compound & symmetry & case & functional & remark & result \\
\hline
ordered Ta0.75Nb0.25 & P4/mmm & - & mBEEF & - & density of states within about 0.4 eV of the Fermi level 1.342 states/eV per atom \\
NaAg3ZrSe2S2 & Cmm2 & - & r²SCAN & - & formation energy -0.9 eV/atom \\
YAgS2 & P3m1 & (11-20) surface, 4.0 Å film & PET-OMat-S (machine-learned potential) & - & surface energy 0.4 J/m2 \\
ScAu4Zn3 & P4/mmm & neutral Sc antisite on the Au site (ScAu), 32-atom cell & HSE & - & density of states within about 0.4 eV of the Fermi level 0.304 states/eV per atom \\
PdNi4S8 & F-43m & (001) surface, 14.2 Å film & GGA-PBEsol & - & surface energy 0.4 J/m2 \\
GdCuO3 & Pnma & - & MACE-MPA-0 (machine-learned potential) & - & volume 12 Å³/atom \\
Pd5AuIn2 & I4/mmm & neutral Pd vacancy (next to 4 In and 8 Pd), 32-atom cell, from the pure elements & PET-OMAD-S (machine-learned potential) & - & formation energy 1.4 eV \\
Sc15Mo3N16F2 & P-1 & close pair & r²SCAN+SOC & - & density of states within about 0.4 eV of the Fermi level 0.278 states/eV per atom \\
MgHf2O5 & Cmcm & (001) surface, 10.4 Å film & DFT-LDA & - & calculated band gap 3.6 eV \\
FeCo3Ni2 & C2/m & - & HSE12s & - & calculated band gap 0.0 eV \\
In3GaTe3S & Cm & neutral S antisite on the In site (SIn) (4-fold site), 32-atom cell, from the pure elements & r²SCAN+rVV10 & - & formation energy 2.3 eV \\
VCr2Mn & F-43m & (110) surface, 6.0 Å film & rMS-RPBEl & doubtful: the run may have ended in a false, metastable or unconverged electronic or spin state & density of states within about 0.2 eV of the Fermi level 0.967 states/eV per atom; spin polarisation near the Fermi level 16.16 %; largest spin moment on one atom 3.712 μB \\